DFT results

Q: What does transition-state theory on rev-vdW-DF2//r2SCAN+rVV10 give for the reaction [C4H9Si]H* + Ru(EtCp)2 → [C4H9Si]Ru(EtCp)* + EtCpH (Ru(EtCp)2 = bis(ethylcyclopentadienyl)ruthenium) at a full inhibitor layer of butylsilane (bound by SiH3(nBu) → SiC4H10* + H2; 6.3 per nm²), less one molecule per cell, on bare ruthenium(0001) (in-plane cell area 1.57 nm², pressure of the gas 10 Pa) (remark: not checked against measurements; from a constrained structure, not a true saddle; the reference layer relaxed to a lower form; with estimated vibrations)?
A: The log10 of the rate constant of the reaction from the adsorbed state in s⁻¹ (250 °C) is -70.1.

Q: What does transition-state theory on r2SCAN+rVV10 give for the reaction [C4H9S]* + HfCl4 → Cl* + [C4H9S]HfCl3 at a full inhibitor layer of butanethiol (bound by BuSH → C4H9S* + ½ H2; 5.0 per nm²) on Mo(110) + (2×1)-O(3-fold hollow) at θ = 1/2 (in-plane cell area 1.82 nm², pressure of the gas 10 Pa) (remark: not checked against measurements; from a constrained structure, not a true saddle; the products lie above the transition state; the top may be a constrained point on the way into the layer; with estimated vibrations)?
A: The Arrhenius activation energy of the reaction from the adsorbed state (250 °C) is 1.25 eV, the log10 of the prefactor of the reaction from the adsorbed state in s⁻¹ (250 °C) is 12.6, the log10 of the rate constant of the reaction from the adsorbed state in s⁻¹ (250 °C) is 0.6 and the log10 of the reaction probability per collision (250 °C) is -12.1.

Q: What does rev-vdW-DF2//r2SCAN+rVV10 give for the reaction Mo(CO)6 → Mo(CO)5* + CO* at a full inhibitor layer of butanal (bound by butanal → C4H7O* + ½ H2; 5.6 per nm²), less one molecule per cell, on bare TiN(100) (1.78 nm² cell) (remark: not checked against measurements; other bonds change too; the inhibitors move aside, over an unknown barrier)?
A: The transition-state energy (relative to the separated reactants) is 1.55 eV, the activation barrier (from the adsorbed state) is 1.89 eV, the shift of the transition-state energy by the inhibitor (inhibited less uninhibited surface, each at its best site) is 2.12 eV and the reaction energy (from the separated reactants to the adsorbed products) is 0.80 eV.

Q: What does ωB97M-V//r2SCAN+rVV10 give for the reaction SiMe2(C2H4CF3)(NMe2) → SiMe2(C2H4CF3)* + NMe2* (SiMe2(C2H4CF3)(NMe2) = (dimethylamino)dimethyl(3,3,3-trifluoropropyl)silane) on amorphous HfO2 with 6.7 OH per nm² (1.19 nm² cell) (remark: not checked against measurements; one patch of a glass that a learned potential made; other bonds change too)?
A: The reaction energy (from the separated reactants to the adsorbed products) is -0.79 eV.

Q: What does transition-state theory on optB88-vdW//r2SCAN+rVV10 give for the reaction Hf(NMe2)4 → C8H23HfN4* + H* (by C-H scission; Hf(NMe2)4 = tetrakis(dimethylamido)hafnium) at a full inhibitor layer of 1-octanethiol (bound by OctSH → C8H17S* + ½ H2; 6.1 per nm²), less one molecule per cell, on bare tungsten(110) (in-plane cell area 1.48 nm², pressure of the gas 10 Pa) (remark: not checked against measurements; from a constrained structure, not a true saddle; the inhibitors move aside, over an unknown barrier; with estimated vibrations)?
A: The Arrhenius activation energy of the reaction from the adsorbed state (250 °C) is 5.21 eV, the log10 of the rate constant of the reaction from the adsorbed state in s⁻¹ (250 °C) is -41.7 and the log10 of the reaction probability per collision (250 °C) is -54.2.

Q: What does transition-state theory on rev-vdW-DF2//r2SCAN+rVV10 give for the reaction hexyne → C6H10* (in which its C bonds to the surface's O; hexyne = 3-hexyne) on disordered RuO2 layer on Ru(0001), with 3.8 OH per nm² (a model of ruthenium's native oxide) (in-plane cell area 1.57 nm², pressure of the gas 10 Pa) (remark: this method missed its lab check on sticking probabilities; its electronic state is in doubt; one patch of a glass that a learned potential made; with estimated vibrations)?
A: The log10 of the net rate per site in s⁻¹, ignoring competing reactions (150 °C) is 0.8, the log10 of the net rate per site in s⁻¹, ignoring competing reactions (250 °C) is 0.5, the log10 of the net rate per site in s⁻¹, ignoring competing reactions (350 °C) is 0.3 and the log10 of the net rate per site in s⁻¹, ignoring competing reactions (450 °C) is 0.2.

Task: estimate the r2SCAN+rVV10 result for SiH3Cl adsorbed on dimerized (100) face of Si0.5Ge0.5 (2×1 reconstruction, every dimer atom singly H-terminated) (simulation cell cross-section 1.22 nm²) (remark: one random arrangement of the alloy).
Answer: change in the cell's dipole moment on adsorption (positive if its positive end points outward) -0.11 e Å, zero-point correction to the adsorption energy 0.02 eV and harmonic entropy of adsorption (250 °C, 1 bar) -133 J/(mol K)

Q: What does ωB97M-V//r2SCAN+rVV10 give for the reaction MoOF3* + H2 → MoHOF2* + HF on model native oxide of Mo (amorphous MoO3, 4.1 OH per nm²) bearing O-MoOF3* from O-H* + MoOF4 → O-MoOF3* + HF (simulation cell cross-section 1.46 nm²) (remark: not checked against measurements; one patch of a glass that a learned potential made; the precursor's own reaction is doubtful)?
A: The reaction energy (from the separated reactants to the separated products) is 0.92 eV.